First-principles data

With r²SCAN+rVV10, we obtain for BaSr2CaZr2Ti2O12 (space group #160) an average electron effective mass of 0.98 m0.

With hybrid DFT (HSE06), we obtain for Pb3CdTe4 (space group #166) ((0001) in-plane biaxial strain of +2.4%, no out-of-plane cell relaxation) an average electron effective mass of 0.15 m0.

With mTASK, we obtain for Sr2CN2Cl2 (space group #164) an average electron effective mass of 1.36 m0.

With TASK, we obtain for C12H6N2O2S2 (space group #14) (external pressure of 4 GPa) (remark: doubtful) an average electron effective mass of 1.89 m0.

Calculations on ZrTi3Pt4In2Sb2 (space group #5) (with the lattice vectors of ZrTi3Ni4In2Sb2) with DFT (r2SCAN) (remark: doubtful) yield an average electron effective mass of 0.70 m0.

Calculations on ZnBe2S3 (space group Cc) with optB86b-vdW yield an average electron effective mass of 0.40 m0.

Calculations on Sc2VAsO8 (space group #82) (+2% strain applied along the [001] axis) with TASK (remark: doubtful: the differences between the cells may be largely numerical noise or rounding) yield an average electron effective mass of 3.58 m0.

Calculations on KHBr2 (space group R-3m) with AM05 yield an average electron effective mass of 0.45 m0.

Calculations on C12H16Cl4N2O6Pt (space group #2) (external pressure of 2 GPa) with DFT-LDA yield an average electron effective mass of 1.30 m0.

With DFT (r2SCAN), we obtain for C7H4NiO2S7 (space group #15) (external pressure of 1 GPa) an average electron effective mass of 3.79 m0.

With DFT (PBEsol), we obtain for Cs2Cu2ZrTe4 (space group #21) an average electron effective mass of 0.54 m0.

With OFR2, we obtain for Ag2Te (silver telluride) (space group #63) (remark: doubtful: the gap is so narrow that the bands may be inverted) an average electron effective mass of 0.21 m0. Experiment gives Ag2Te (β, Fm-3m) an electron mass of 0.11 m_e.